When rhombohedral ClNa2O6Sc in R-3 is calculated with rVV10, the formation energy is -1.2 eV/atom.

When rhombohedral BaGa2Ir in R-3m is calculated with DFT (r2SCAN), the lattice constant a is 4.301 Å, the lattice constant c is 17.76 Å, the density is 8.211 g/cm³ and the mean distance to the nearest neighbour is 2.772 Å.

We ran MACE-MPA-0 (machine-learned potential) on orthorhombic Ba2CaS3 in Immm and found that its volume is 30 Å³/atom.

We ran DFT-PBEsol on MoNbRuCu in P2/m and found that its computed band gap is 0.0 eV.

When tetragonal GeP4SiZn2 in I-4 is calculated with DFT-PBEsol, the volume is 19 Å³/atom.

We ran DFT (r2SCAN) on orthorhombic AsSbSiZn in I2_12_12_1 and found that its volume is 24 Å³/atom.

When tetragonal Ag3BiTe4 in I-42m is calculated with DFT (r2SCAN), the volume is 34 Å³/atom.

When TiPdAg2 in Pmmn is calculated with DFT (r2SCAN), the volume is 16 Å³/atom.

We ran GW (G₀W₀@HSE06) on tetragonal AlKSe2 in I4/mcm and found that its computed band gap is 4.7 eV.

When orthorhombic Co3Mo4RuW2 in Amm2 is calculated with hybrid DFT (HSE06) (remark: doubtful: the cell and its end members may not have kept one structure), the energy of mixing from WMo2Co2 and WMo2Ru2 in the I4mm structure is -49.42 meV/atom.

When Rh3Pd3Zn3InGa2 in Cmm2 is calculated with hybrid DFT (HSE06), the volume is 14 Å³/atom.

When cubic AlN4Sc3 in Pm-3m (at 20 gigapascals) is calculated with PBEsol on HSE06 bands + SOC, the electron mobility at 300 K (mean over directions) is 411.4 cm²/(V s) and the hole mobility at 300 K (mean over directions) is 262.2 cm²/(V s).